| Crystal | System | Method | Remark | +7/-1 CTL referenced to the VBM of amorphous InGaZnO4 [eV] |
|---|---|---|---|---|
| substitutional carbon (C_O) with additional hydrogen near the a-SiO2/a-InGaZnO4 heterointerface | depth in a-InGaZnO4 = 1.7 Å, relative to interface 1 | TASK | one site in one model; the passivant doesn't stay bonded at the defect; a nearby site is lower; a lower state of another sort isn't counted; includes a wider rearrangement of the stack; an unsure charge correction; its depth differs with its charge; the same calculation in HSE06 missed its lab check | 1.74 |